Calculated properties

[HSE06 at r2SCAN's lattice] A-type lanthanum oxide, hydrogen-aluminum pair (H_i–Al_La), charge -1, Cs symmetry, local vibrational mode: the 2nd highest of 7: vibrational wavenumber in the harmonic approximation using a cell with 70 sites and a single k point = 920 cm-1
[RPBE//r2SCAN+rVV10] bare (0001) surface of α-Al2O3, reaction AlCl3* + N2H4(g) → AlCl3(N2H4)* at a top Al atom (originally bonded to 3 O), 1.37 nm² surface cell (remark: not checked against measurements; a state may be metastable): reaction energy of ligand uptake = 1.60 eV
[rev-vdW-DF2] bare Ag(111), ordered monolayer of the carboxylic acid C12H24O3 (R-COOH → RCOO* + ½ H2, R = 11-hydroxyundecyl), 3.97 molecules per nm², 2 per cell (remark: this kind of calculation missed its lab check; such changes were mostly too negative): work function change upon coating = -0.51 eV
[a mean-field microkinetic model on r2SCAN+rVV10//rev-vdW-DF2 (worse than guessing on published processes)] Mo5Si3 growth on the Si-terminated Mo5Si3(110) surface by thermal ALD with sequential pulses of Mo(N(CH3)2)4 and then SiH2Cl2, doses: 10 Pa for 2 s then 100 Pa for 10 s, with 5 s purges (remark: this model missed its lab check; growth from the precursor alone may be false; the model has no sink for the precursor's carbon, so any that stays limits growth; some by-products' volatility is assumed; no growth of Mo5Si3, with solid Si3N4 favoured; that may be false, as this functional puts deposition too far uphill): net Mo atom uptake per ALD cycle at 200 °C = 0.080 atoms/nm², net Si atom uptake per ALD cycle at 200 °C = 0.16 atoms/nm²
[DFT (r2SCAN)] hexagonal tungsten carbide (P-6m2), WC structure, under uniaxial tensile stress along [2-1-13]: transverse strain along [01-10] at 1% tensile strain = -0.2 %, transverse strain along [01-10] at 2.5% tensile strain = -0.6 %, transverse strain along [01-10] at 5% tensile strain = -1.1 %, transverse strain along [01-10] at 7.5% tensile strain = -1.5 %, transverse strain along [01-10] at 10% tensile strain = -2.0 %, transverse strain along [01-10] at 12.5% tensile strain = -2.4 %
[hybrid DFT (HSE06)] wurtzite GaN (P63mc), Fe on Ga's site next to a vacancy of Ga, net spin 3 μB at charge +1 and 2 μB at charge 0 (remark: the spin is unsure; may be a broken-symmetry spin state; the carrier's state changes on the way, so the curve is extrapolated; the carrier changes its orbital on the way; such barriers missed their lab check, and real ones can be far lower): ΔEb for e⁻ capture (Marcus), initial charge state +1 = 2.50 eV
[ωB97X-D3(BJ)] gaseous ScCl3(thf), name: trichloro(tetrahydrofuran)scandium: stockholder (Hirshfeld) charge on Sc = 0.47 e, lowest Cl Hirshfeld atomic charge = -0.28 e, maximum Hirshfeld atomic charge q_max(Cl) = -0.27 e, Hirshfeld partial charge on the C4H8O ligand = 0.35 e
[harmonic transition-state theory on rev-vdW-DF2] reaction Ir(hfac)(CO)2* → Ir(CO)2* + hfac* on Ir(111) precovered with 7.4 Si per nm², 1.61 nm² cell, hfac: hexafluoroacetylacetonate (remark: this method missed its lab check on clean surfaces' barriers; only an estimate, as no saddle converged; may be too fast, as any rise to the separated fragments isn't counted): log10 of the probability of reaction per surface impingement from the gas at 300 °C = 0.0